First-principles data

* TaN [No. 225], carbon atoms randomly occupying nitrogen lattice sites, 5.8 per 100 lattice sites, or 12% of the N sites: DFT-PBEsol (remark: the perfect host distorts too) typical nearest-neighbour C–C separation 3.08 angstrom, typical distance d(C–N) to the closest N atom 2.99 angstrom, typical distance d(C–Ta) to the closest Ta atom 2.14 angstrom, typical nearest-neighbour N–N separation 2.90 angstrom, typical distance d(N–Ta) to the closest Ta atom 2.18 angstrom, typical nearest-neighbour Ta–Ta separation 2.88 angstrom
* CoSi₂ [No. 225], random distribution of interstitial carbon, 2.9 per 100 lattice sites, begun on the site that a DFT search chose: DFT-PBEsol (remark: the interstitials may not be on their most stable site) typical nearest-neighbour C–C separation 4.68 angstrom, typical distance d(C–Co) to the closest Co atom 1.82 angstrom, typical distance d(C–Si) to the closest Si atom 1.77 angstrom, typical nearest-neighbour Co–Co separation 3.70 angstrom, typical distance d(Co–Si) to the closest Si atom 2.27 angstrom, typical nearest-neighbour Si–Si separation 2.60 angstrom
* NiSi₂ [No. 225], carbon atoms randomly occupying silicon lattice sites, 12.1 per 100 lattice sites, or 18% of the Si sites: DFT-PBEsol (remark: the lattice partly rebuilt itself on relaxing; a cell changed shape, which a film might not allow; not fully relaxed) typical nearest-neighbour C–C separation 3.01 angstrom, typical distance d(C–Ni) to the closest Ni atom 1.98 angstrom, typical distance d(C–Si) to the closest Si atom 1.90 angstrom, typical nearest-neighbour Ni–Ni separation 2.95 angstrom, typical distance d(Ni–Si) to the closest Si atom 2.26 angstrom, typical nearest-neighbour Si–Si separation 2.52 angstrom
* Ta2N [P-3m1], randomly placed C atoms on N sites, 12.1 per 100 lattice sites, or 36% of the N sites: DFT-PBEsol typical nearest-neighbour C–C separation 3.09 angstrom, typical distance d(C–N) to the closest N atom 3.08 angstrom, typical distance d(C–Ta) to the closest Ta atom 2.16 angstrom, typical nearest-neighbour N–N separation 3.09 angstrom, typical distance d(N–Ta) to the closest Ta atom 2.16 angstrom, typical nearest-neighbour Ta–Ta separation 2.97 angstrom